{"compound": "MoB2P4", "space_group": "P63/mmc", "method": "DFT (r2SCAN)", "compression modulus [GPa]": 162}
{"compound": "Sr3Ge2O7", "space_group": "#139", "method": "DFT (r2SCAN)", "compression modulus [GPa]": 152}
{"compound": "ZrGa2", "space_group": "P4/nmm", "method": "DFT (r2SCAN)", "compression modulus [GPa]": 111}
{"compound": "PON (phosphorus oxynitride)", "space_group": "#24", "method": "DFT (r2SCAN)", "compression modulus [GPa]": 58, "lab value": "PON (cristobalite-type, I-42d): bulk modulus 59.8 GPa (single crystal, 298 K, fourth-order Birch-Murnaghan fit to 55 GPa, single-crystal X-ray diffraction)"}
{"compound": "ZrAlSi", "space_group": "I41/amd", "method": "DFT (r2SCAN)", "compression modulus [GPa]": 116}
{"compound": "K2SnO3 (potassium stannate)", "space_group": "#62", "method": "DFT (r2SCAN)", "compression modulus [GPa]": 52}
{"compound": "Pd2CuAg5", "space_group": "P4/mmm", "method": "DFT (r2SCAN)", "compression modulus [GPa]": 123}
{"compound": "lutetium copper sulfide (LuCuS2)", "space_group": "#156", "method": "DFT (r2SCAN)", "compression modulus [GPa]": 84}
{"compound": "copper tin oxide (Cu2SnO3)", "space_group": "#12", "method": "DFT (r2SCAN)", "compression modulus [GPa]": 131}
{"compound": "Y2BrF5", "space_group": "#14", "method": "DFT (r2SCAN)", "compression modulus [GPa]": 38}
{"compound": "Al3BPN3", "space_group": "P3m1", "method": "DFT (r2SCAN)", "compression modulus [GPa]": 192}
{"compound": "sodium magnesium fluoride (Na2MgF4)", "space_group": "#139", "method": "DFT (r2SCAN)", "compression modulus [GPa]": 61}
{"compound": "PbGe13O28", "space_group": "#65", "method": "r²SCAN+rVV10", "compression modulus [GPa]": 246}
{"compound": "intermetallic PdPtAg", "space_group": "#44", "method": "DFT (r2SCAN)", "compression modulus [GPa]": 178}
{"compound": "SrPbO2F2", "space_group": "#115", "method": "DFT (r2SCAN)", "compression modulus [GPa]": 88}
{"compound": "zircon-type tantalum borate", "method": "DFT (r2SCAN)", "compression modulus [GPa]": 299}
{"compound": "sodium neodymium titanium oxide (NaNdTi2O6)", "space_group": "#31", "method": "DFT (r2SCAN)", "compression modulus [GPa]": 165}
{"compound": "AlTaO4 (aluminum tantalate)", "space_group": "#109", "method": "DFT (r2SCAN)", "compression modulus [GPa]": 238}
{"compound": "ZrOS", "space_group": "P213", "method": "DFT (r2SCAN)", "compression modulus [GPa]": 143}
{"compound": "barium palladium oxide (Ba2PdO3)", "space_group": "#71", "method": "DFT (r2SCAN)", "compression modulus [GPa]": 97}
{"compound": "silver arsenide (Ag11As)", "space_group": "#12", "method": "DFT-PBEsol", "compression modulus [GPa]": 116}
{"compound": "MgAl2O4 spinel", "space_group": "Fd-3m", "method": "DFT (r2SCAN)", "compression modulus [GPa]": 201, "lab value": "bulk modulus 195 GPa (spinel, 298 K)"}
{"compound": "intermetallic SrPd5", "space_group": "#191", "method": "DFT (r2SCAN)", "compression modulus [GPa]": 121}
{"compound": "Cs2SbF5", "space_group": "#63", "method": "DFT (r2SCAN)", "compression modulus [GPa]": 22}
{"compound": "antifluorite potassium oxide", "space_group": "#225", "method": "DFT (r2SCAN)", "compression modulus [GPa]": 32}
{"compound": "Nd4N2Se3", "space_group": "#12", "method": "DFT (r2SCAN)", "compression modulus [GPa]": 64}
{"compound": "cesium lanthanum selenide (CsLaSe2)", "space_group": "#166", "method": "r²SCAN+rVV10", "compression modulus [GPa]": 36}
{"compound": "zircon-type hafnium silicate", "method": "DFT (r2SCAN)", "compression modulus [GPa]": 237}
{"compound": "HfOS (hafnium oxysulfide)", "space_group": "#198", "method": "DFT (r2SCAN)", "compression modulus [GPa]": 151}
{"compound": "intermetallic Ta3Ru2CuSn3", "space_group": "#9", "method": "DFT (r2SCAN)", "compression modulus [GPa]": 164}
{"compound": "ScBeAlC2", "space_group": "P2/m", "method": "DFT (r2SCAN)", "compression modulus [GPa]": 183}
{"compound": "BPSe2S2", "space_group": "#81", "method": "r²SCAN+rVV10", "compression modulus [GPa]": 41}